We ran PBEsol on the (110) Ni8Nb surface [I4/mmm] and found that its E_surf is 2.5 J/m2.
When the (103) Cu2BiSbS4 surface [Pmn21] is calculated with r²SCAN+D4, the E_surf is 0.5 J/m2.
We ran r2SCAN on the (100) Ru4Sr3O12 surface [I4/mmm] and found that its E_surf is 1.1 J/m2.
We ran r2SCAN on the (101) Ni3Co13 surface [Amm2] and found that its E_surf is 2.4 J/m2.
When the (131) InScCu2Ba3O5Te2 surface [Cmmm] is calculated with r2SCAN (remark: may be polar), the E_surf is 0.7 J/m2.
We ran r²SCAN+rVV10 on the (10-2) TiS3 surface [P21/m] and found that its E_surf is 0.4 J/m2.
When the (10-11) Ca6N2Te3 surface [R-3c] is calculated with r²SCAN+rVV10 (remark: may be polar), the E_surf is 1.0 J/m2.
We ran r2SCAN on the (01-13) In3Pt2 surface [P3m1] and found that its E_surf is 0.8 J/m2.
When the (10-12) YLiTe2 surface [P-3m1] is calculated with r2SCAN, the E_surf is 0.4 J/m2.
When the (11-20) Al5Ga2Te10 surface [R3] is calculated with r²SCAN+rVV10, the E_surf is 0.3 J/m2.
We ran r2SCAN on the (010) ordered Ge0.25Si0.75O2 surface [Cc] (remark: may be polar) and found that its E_surf is 2.6 J/m2.
We ran r²SCAN+rVV10 on the (111) SnInIr surface [F-43m] and found that its E_surf is 1.1 J/m2.
When the (105) MoSi2-type Al2Os surface is calculated with r²SCAN+rVV10, the E_surf is 2.6 J/m2.
When the (001) Ni2CoTa surface [Pmmn] is calculated with r2SCAN, the E_surf is 2.5 J/m2.
When the (111) ZrCa2O4 surface [Pbam] is calculated with r2SCAN, the E_surf is 1.2 J/m2.
When the (001) La2SrSb2Se3 surface [P4/nmm] is calculated with r²SCAN+rVV10, the E_surf is 0.5 J/m2.